Calculated properties

Within DFT (PBE), HfTaC2 (R3m) is found to have a V/N of 15 Å³/atom.
Within EAM (force field), Fe2CoNi (P2/m) (+1% uniaxial strain parallel to [010]) is found to have a ΔE vs. the undeformed cell of 0.471 meV/atom and a uniaxial stress σ (positive in tension) of 1.370 GPa.
Within GFN1-xTB (tight binding), GeCSi6 (Pm) (under biaxial strain of -3% in the (001) plane) is found to have a V/N of 19 Å³/atom.
Within PBE+D3(BJ), TaPt4S10 (C2/m) (under biaxial strain of -1% in the (100) plane) is found to have a maximum distance from S to its first-shell neighbors of 2.480 Å and an ε⊥ (normal to the (100) plane) of 0.906 %.
HfZrGe2O8 (I-4) (+1% uniaxial strain parallel to [110]) was studied in GLLB-SC, where its computed energy gap equals 6.6 eV.
Within HSE06@PBE, GeSiO4 (I41md) (+0.5% uniaxial strain along [110]) is found to have a computed energy gap of 5.0 eV.
ordered In0.5Ga0.5Te (I4/mcm) was studied in DFT (PBEsol), where its lowest optical phonon frequency at Γ (imaginary shown as negative) equals -41.81 cm^-1.
Within DFT (PBE), Sc2InGaO6 (R3) (23% unlike-species pairs, R3 ordering) is found to have a crystal density of 5.210 g/cc, an average distance from each atom to its closest neighbor of 2.041 Å, a cell parameter a of 5.345 Å and a c of 28.64 Å.
Within DFT (PBEsol), CaCdC2O6 (R-3) (+0.5% biaxial strain in the (10-10) plane) is found to have a CBM effective mass of 0.85 m_e.
PbSi (Pm-3m) was studied in RPBE, where its DOS within ~0.2 eV of EF equals 0.603 states/eV per atom and its average Fermi velocity equals 12.21 10⁵ m/s.
Within DFT (PBEsol), Cu4AlGa3O8 (P-3m1) (remark: doubtful) is found to have a directional harmonic mean hole mass ⟨1/mh*⟩⁻¹ of 1.750 m_e.
Within SevenNet-l3i5 (machine-learned potential), InAl3P2As2 (Pmm2) is found to have a ΔEf of -0.5 eV atom⁻¹.
ordered In0.75Al0.25P (Pmm2) was studied in DFT (PBE), where its cell parameter a equals 4.127 Å, its b equals 8.265 Å, its c equals 5.835 Å, its crystal density equals 4.133 g/cc and its average distance from each atom to its closest neighbor equals 2.480 Å.
LiBiHf2O6 (P4/mmm) was studied in DFT (PBE), where its lowest optical phonon frequency at Γ (imaginary shown as negative) equals -233.3 cm^-1.
Within r2SCAN meta-GGA, HgBe3S2Se2 (Pmm2) (under biaxial strain of +2% in the (010) plane) is found to have a CBM effective mass of 0.28 m_e.
Within PBEsol+D3(BJ), ordered Mg0.75Zn0.25Se (C2/m) (remark: doubtful: it includes the strain energy of another functional's geometry) is found to have a ΔEf of -1.1 eV atom⁻¹.